Q: What does PET-OMat-S (machine-learned potential) give for V<sub>6</sub>GaSb (space group Pm-3, no. 200)?
A: The formation energy is -0.17 eV per atom.

Task: estimate the PET-OMAD-S (machine-learned potential) result for YInGaAlP<sub>4</sub> (space group Pm, no. 6).
Answer: formation energy -0.49 eV per atom

Q: What does r²SCAN give for Ti2AuC (space group R3m)?
A: The formation energy is -0.74 eV per atom.

Task: estimate the LDA result for YAlO<sub>3</sub> (space group Pmc2<sub>1</sub>, no. 26).
Answer: formation energy -3.68 eV per atom
In the lab, YAlO3 (perovskite, Pnma) shows a formation enthalpy of -1813.4 kJ/mol, or -3.7589 eV/atom (298 K).

Task: estimate the WC result for Mg<sub>2</sub>LuNbO<sub>6</sub> (space group R3, no. 146) (remark: doubtful: it includes the strain energy of another functional's geometry).
Answer: formation energy -3.06 eV per atom

Task: estimate the r²SCAN result for AgAu<sub>2</sub>InSb<sub>2</sub> (space group P-4m2, no. 115).
Answer: formation energy -0.06 eV per atom

Task: estimate the MS2 result for Na2AgAuSe2 (space group P-6m2) (remark: doubtful: it includes the strain energy of another functional's geometry).
Answer: formation energy -0.53 eV per atom

Q: What does r2SCAN+D3(BJ) give for LiKSO<sub>4</sub> (space group I-4, no. 82)?
A: The formation energy is -2.06 eV per atom.

Task: estimate the r²SCAN result for TaZrCN (space group P6<sub>3</sub>mc, no. 186).
Answer: formation energy -1.20 eV per atom

Task: estimate the AM05 result for Au<sub>2</sub>Sn (space group I4/mmm, no. 139).
Answer: formation energy -0.13 eV per atom

Task: estimate the LDA result for AgBiO3 (space group C2/m).
Answer: formation energy -0.82 eV per atom

Q: What does PBEsol give for RbKPdC2 (space group P3m1)?
A: The formation energy is 0.07 eV per atom.

Q: What does r²SCAN give for NbTi<sub>5</sub>C<sub>6</sub> (space group P-3m1, no. 164)?
A: The formation energy is -1.00 eV per atom.

Q: What does BEEF-vdW give for ordered CdS<sub>0.2</sub>Te<sub>0.4</sub>Se<sub>0.4</sub> (space group P1, no. 1)?
A: The formation energy is -0.55 eV per atom.

Q: What does MACE-MPA-0 (machine-learned potential) give for NbNiSn (space group F-43m, no. 216)?
A: The formation energy is -0.28 eV per atom.

Task: estimate the HSE06 result for LuSc<sub>3</sub>O<sub>6</sub> (space group R3, no. 146) (remark: doubtful: it includes the strain energy of another functional's geometry).
Answer: formation energy -3.70 eV per atom

Task: estimate the r2SCAN+D3(BJ) result for TaVCSe<sub>2</sub> (space group P3m1, no. 156).
Answer: formation energy -0.83 eV per atom

Q: What does RPA@r2SCAN give for NaCuS (space group P6<sub>3</sub>/mmc, no. 194)?
A: The formation energy is -0.89 eV per atom.

Q: What does optB86b-vdW give for Zr<sub>3</sub>WIn<sub>2</sub>C<sub>2</sub> (space group P3m1, no. 156)?
A: The formation energy is -0.56 eV per atom.

Task: estimate the PET-MAD-S 1.6 (machine-learned potential) result for YSc<sub>2</sub>InN<sub>4</sub> (space group P-42m, no. 111).
Answer: formation energy -1.38 eV per atom

Task: estimate the PBEsol result for InAl4As4Sb (space group Imm2).
Answer: formation energy -0.30 eV per atom

Q: What does LDA give for SrCa<sub>2</sub>I<sub>6</sub> (space group P-6, no. 174)?
A: The formation energy is -1.97 eV per atom.

Task: estimate the r²SCAN result for HfTiSnS6 (space group R3) (remark: doubtful: it includes the strain energy of another functional's geometry).
Answer: formation energy -1.22 eV per atom

Task: estimate the LDA result for AgAl<sub>2</sub>S<sub>3</sub>I (space group Cm, no. 8) (remark: doubtful: it includes the strain energy of another functional's geometry).
Answer: formation energy -0.91 eV per atom

Q: What does r²SCAN give for Ta<sub>2</sub>Mo<sub>4</sub>CrWN<sub>4</sub> (space group I4mm, no. 107)?
A: The formation energy is -0.60 eV per atom.

Task: estimate the mBEEF result for WNi3Zn2 (space group P4/mmm).
Answer: formation energy -0.15 eV per atom

Task: estimate the r2SCAN+D3(BJ)-ATM result for CaZn<sub>5</sub>O<sub>6</sub> (space group C222, no. 21) (remark: doubtful: it includes the strain energy of another functional's geometry).
Answer: formation energy -1.85 eV per atom

Q: What does PBEsol give for LaTi<sub>5</sub>Al<sub>4</sub> (space group P4/mmm, no. 123)?
A: The formation energy is -0.16 eV per atom.

Q: What does PET-OMat-S (machine-learned potential) give for BaZnIn<sub>3</sub> (space group I4mm, no. 107)?
A: The formation energy is -0.37 eV per atom.

Task: estimate the HSE06 result for MoNi<sub>2</sub>Zn (space group P4/mmm, no. 123).
Answer: formation energy -0.05 eV per atom

Task: estimate the PET-OMAD-S (machine-learned potential) result for ZrSn<sub>2</sub>Ga (space group I4/mmm, no. 139).
Answer: formation energy -0.35 eV per atom

Q: What does r2SCAN+SOC give for In<sub>2</sub>GaAsBi<sub>2</sub> (space group I-4m2, no. 119)?
A: The formation energy is -0.12 eV per atom.